Computed values

Co on Al's site in wurtzite AlN [P63mc] (charge 0, spin 2, about Cs symmetry, nucleus: Al with 4 N at 1.88 to 1.90 Å, 3.13 Å from the atom with the most spin, mean of 2 alike) was studied in r2SCAN on HSE06 geometries, where its ²⁷Al quadrupolar coupling constant equals 1.55 MHz and its ∫(ρ↑ − ρ↓) dV over the atom's Voronoi cell equals 0.008 electrons.

The Cl_O-La_Al associate in alpha-Al2O3 (charge 0, spin 1/2, about C1 symmetry, nucleus: Al with 5 O at 1.79 to 1.95 Å and 1 Cl at 2.25 Å, 3.4 Å from the atom with the most spin) was studied in DD-PBE0 on HSE06 geometries (remark: this charge is never the stable one; the sign means little, as η is near 1), where its ²⁷Al quadrupolar coupling constant equals -3.53 MHz.